First-principles data

crystal  space group  method  result
CsS3  P-1  r²SCAN+rVV10  hole mass (at 19° from [1−11]) 1.6 m_e; hole mass (at 18° from [111]) 3.5 m_e; hole mass (at 34° from [10−1]) 6.2 m_e
FrNa₅P₂  Immm  r²SCAN+rVV10  nearest neighbours (Na–P) 2.74 Å; nearest neighbours (Fr–Na) 3.86 Å
Yb₂GeS₄  P2₁/m  DFT-HSE06  calculated least direct gap 1.84 eV; calculated band gap with spin-orbit coupling 1.24 eV; calculated least direct gap with spin-orbit coupling 1.26 eV
Sr₄Bi₆O₁₉  I23  DFT-r2SCAN  bulk over shear modulus 1.76; longitudinal sound speed 3.72 km/s; transverse sound speed 2.12 km/s; mean sound speed 2.35 km/s; Debye temperature 279 K; minimum lattice thermal conductivity 0.70 W/(m K)
CrZrSnO6  P42nm  DFT-HSE06  calculated band gap 2.21 eV
Hf₄Co₄Si₇  I4/mmm  DFT-r2SCAN  nearest neighbours (Co–Si) 2.34 Å; nearest neighbours (Si–Si) 2.35 Å; nearest neighbours (Hf–Si) 2.70 Å
Ni₂MnGa  Fm3̄m  DFT-r2SCAN  absorption of a small sphere in water (400 to 700 nm) 20 μm²/μm³; absorption of a small sphere in water (700 to 1350 nm) 9.5 μm²/μm³
C₃₂H₃₂N₂O₄Zn  C2  r²SCAN+rVV10  mean electron effective mass 6.10 m_e
Ba₃Ag₂N  C2/c  DFT-r2SCAN  electrons per atom (filled shells, Ba 5p) 6.0; band centre from the Fermi level (filled shells, Ba 5p) -13.84 eV; electrons per atom (filled shells, Ag 4d) 9.9; band centre from the Fermi level (filled shells, Ag 4d) -4.81 eV; electrons per atom (filled shells, N 2p) 4.7; band centre from the Fermi level (filled shells, N 2p) -1.68 eV
Gd₂Mo₄O₁₅  P1̄  DFT-r2SCAN  mean Bader basin volume (Gd) 14.3 Å³; mean Bader basin volume (Mo) 10.5 Å³; mean Bader basin volume (O) 16.1 Å³
Ti₂AuGa₃  Imm2  DFT-r2SCAN  electrons per atom (filled shells, Ga 4p) 2.5; band centre from the Fermi level (filled shells, Ga 4p) -4.07 eV
Hf₃Ag₂In₃  Immm  DFT-r2SCAN  electrons per atom (filled shells, In 5p) 2.4; band centre from the Fermi level (filled shells, In 5p) -3.19 eV